{"formula": "MgZnO₂", "sg": "R3m", "xc": "r²SCAN", "remark": "doubtful", "hole effective mass (harmonic mean over directions) [m_e]": 0.822}
{"formula": "HfTaAlC", "sg": "P-3m1", "xc": "r²SCAN", "average DOS within approximately ±0.2 eV of the Fermi level [states/eV per atom]": 0.300}
{"formula": "InBN₂", "sg": "P3m1", "xc": "PET-OMat-S (machine-learned potential)", "formation energy per atom [eV per atom]": 0.15}
{"formula": "magnesite (magnesium carbonate)", "sg": "R-3c", "xc": "LDA", "hole effective mass (harmonic mean over directions) [m_e]": 3.091}